Simulation summary

HfMoSi (space group P-62m) (on the lattice of TaMoSi) was studied in HSE06, where its calculated band gap equals 0.00 eV.
Ra2LaRuO6 (space group Fm-3m) was studied in r2SCAN+rVV10 (remark: not the ground state), where its cell volume per atom equals 16.0 Å³ per atom.
Au3PSe4 (space group No. 121) was studied in r²SCAN, where its lowest zone-center optical phonon frequency (negative if imaginary) equals -33.03 1/cm.
Within PBEsol, LuTi2Ga4 (space group I4/mmm) (+2.4% uniaxial strain along [001]) is found to have a lowest zone-center optical phonon frequency (negative if imaginary) of 71.18 1/cm.
Within PBEsol, Pt8AgAu (space group No. 10) (remark: without LO-TO splitting) is found to have a highest-frequency Γ mode without LO–TO splitting of 209 1/cm.
BaCu2 (space group No. 191) was studied in PBEsol, where its mean density of states in a window of roughly ±0.2 eV centred on EF equals 0.433 states/eV per atom, its average electron speed at the Fermi level equals 5.347 10⁵ m/s, its Hill-averaged shear modulus GH equals 20.57 GPa, its Young's modulus (Voigt–Reuss–Hill average) equals 53.69 GPa, its stiffness matrix element C11 equals 78.29 GPa and its stiffness matrix element C12 equals 37.51 GPa.
Within r²SCAN, CaAgF4 (space group No. 140) (remark: without LO-TO splitting) is found to have a highest-frequency Γ mode without LO–TO splitting of 440 1/cm.
AgGeBi (space group No. 156) (on the lattice of AuGeBi) was studied in r²SCAN (remark: without LO-TO splitting), where its highest-frequency Γ mode without LO–TO splitting equals 134 1/cm.